Calculations on the aqueous equilibrium [Cr(H2O)6]³⁺ + C2H2N3⁻ ⇌ [Cr(C2H3N3)(OH)(H2O)4]²⁺ + H2O (ligand, in any protonation state: 1,2,4-triazole) with ωB97M-V/SMD//B3LYP-D4 with 12 explicit outer waters (remark: this method missed its lab check; the method's mean absolute error on like measurements is 1.8 log units) yield a common logarithm of the equilibrium binding constant at 25 °C of 8.2 and a ΔG°_rxn(25 °C) of -46.7 kJ/mol.
Calculations on the aqueous equilibrium [Ni(NH3)4(H2O)2]²⁺ + NH3 ⇌ [Ni(NH3)5(H2O)]²⁺ + H2O with LC-ωPBE-D3(BJ)/SMD//B3LYP-D4 with no outer waters (remark: the same calculation in ωB97M-V/SMD missed its lab check; the method's mean absolute error on like measurements is 8.8 log units) yield a common logarithm of the equilibrium binding constant at 25 °C of 3.9.